First-principles data

GFN1-xTB (tight binding) predicts that rhombohedral C2 Ge1 Si5 (space group R3m) (-1% biaxial strain parallel to (0001)) (remark: doubtful: it relaxed to a cell whose proportions differ from the given one's by over 8%) has a cell volume per atom of 16.2 Å³ per atom.

LDA predicts that tetragonal Co1 Sn2 (space group I4/mcm) has a mean density of states in a window of roughly ±0.2 eV centred on EF of 0.493 states/eV per atom.

PBE gives orthorhombic Ag3 Cu3 Sb1 Sn1 (space group Pmm2) an enthalpy of formation of 0.08 eV per atom.

LDA predicts that hexagonal Fe1 Ge1 Sc1 (space group P6̄2m) (-0.5% biaxial strain parallel to (101̄0)) has a magnetic moment per atom of 0.51 μ_B/atom.

MACE-MPA-0 (machine-learned potential) predicts that Cd4SSeTe2 (space group R3m) has a C44 of 10.92 GPa, a Hill-averaged Poisson ratio of 0.348, a longitudinal wave speed cL in a polycrystal of 3.260 km/s, a speed of sound (shear waves, polycrystal) of 1.575 km/s and a Debye characteristic temperature from elastic data of 165.2 K.

PBE+D3(BJ) gives orthorhombic Al1 B3 N3 P1 (space group Pmm2) (remark: without LO-TO splitting) a highest optical phonon frequency at Γ of 1282 cm⁻¹.

revPBE gives orthorhombic tridymite (SiO2) (space group C2221) (+1.5% uniaxial strain along [010]) (remark: doubtful) a hole effective mass mh* harmonically averaged over directions of 2.671 m₀.

PBE gives hexagonal Au1 C6 (space group P6/mmm) (under 6 GPa pressure) a cell volume per atom of 11.4 Å³ per atom.

PBE predicts that Er2Co12P7 (space group P-6) has a cell volume per atom of 11.9 Å³ per atom.

rigid-ion Morse (force field) predicts that orthorhombic Ge1 O8 Si3 (space group Immm) (+1.5% biaxial strain parallel to (001)) has a ΔE vs. the undeformed cell of 7.806 meV/atom and a direction-averaged in-plane stress σip (positive for tension) of 9.422 GPa.

PBEsol gives orthorhombic Se8 Si1 Sn3 (space group Cmmm) (under 1 GPa pressure) a cell volume per atom of 24.8 Å³ per atom.

PBE+D3 gives trigonal Cd3 S1 Se1 Te1 (space group P3m1) a frequency of the lowest Γ-point optical mode (negative values denote imaginary frequencies) of 18.21 cm⁻¹.

r²SCAN predicts that triclinic Mn3 O6 Re1 (space group P1̄) has a magnetic moment per atom of 0.40 μ_B/atom.

LDA predicts that α-Li₃N (uniaxially strained by -1% along [0001]) has a calculated min. direct gap of 1.474 eV.

PBEsol predicts that tetragonal Te5 Tl2 (space group I4/m) has an incompressibility of 19 GPa.

PBE predicts that WTiO4 (space group Cmmm) (-3% uniaxial strain along [100]) has a cell volume per atom of 10.9 Å³ per atom.